rutile tin(IV) oxide, -1.6% biaxial strain in the (001) plane; HSE06@PBE; calculated band gap: 2.89 eV; vs observed: SnO2 (P42/mnm): band gap 3.6 eV (n-type)
Al₂O₆PbZr (Imm2, No. 44); MACE-MPA-0+D3(BJ) (machine-learned potential) (remark: without LO-TO splitting); top optical phonon: 739 cm-1
1T-TiSe2 (P-3m1), -1.5% biaxial strain in the (0001) plane; PBE+D2; density of states within about 0.2 eV of the Fermi level: 0.324 states/eV per atom; mean Fermi velocity: 4.500 10⁵ m/s
Se₂TeY₂ (I4̄m2, No. 119); GGA-PBE; lowest optical phonon at the zone centre (negative if imaginary): 11.18 cm⁻¹
cubic perovskite sodium metaantimonate; DFT-LDA (remark: without LO-TO splitting); top optical phonon: 772 cm-1
ReSSe (P6₃mc, No. 186), at 4 GPa; rev-vdW-DF2; volume: 17.3 Å³/atom
Mo₃N₄W (P6₃mc, No. 186), at 2.5 GPa; AM05; density of states within about 0.4 eV of the Fermi level: 0.392 states/eV per atom
plumbous iodide (PbI₂), 2D slab; PET-OMAD-S (machine-learned potential); mean in-plane Young's modulus of the sheet: 10.28 N/m
Ir15Al4 (P4/mmm); LAK; density of states within about 0.4 eV of the Fermi level: 0.872 states/eV per atom
HfZrO4 (I41md); GGA-PBEsol; energy of formation: -3.55 eV/atom
AlN₂Sc (P4/mmm, No. 123), -1.2% biaxial strain in the (100) plane; GLLB-SC; calculated smallest direct gap: 2.124 eV
AlAs₂Ga₃P₂ (Amm2, No. 38), -2.4% uniaxial strain along [010]; GGA-PBE; calculated smallest direct gap: 0.948 eV
C₄NbTa₂W (P6̄m2, No. 187), -3% biaxial strain in the (0001) plane, other dimensions held; SCAN; calculated band gap: 0.00 eV
S₃SeW₂ (Cm, No. 8), -2% biaxial strain in the (100) plane; PBE+D3(BJ); calculated band gap: 0.92 eV
Fe5CuSe6 (R-3); GGA-PBE; density of states within about 0.4 eV of the Fermi level: 0.955 states/eV per atom; spin polarisation near the Fermi level: -34.94 %; largest spin moment on one atom: 2.604 μB
AlInO₃ (P6₃/mmc, No. 194); GGA-PBEsol; lowest optical phonon at the zone centre (negative if imaginary): 92.09 cm⁻¹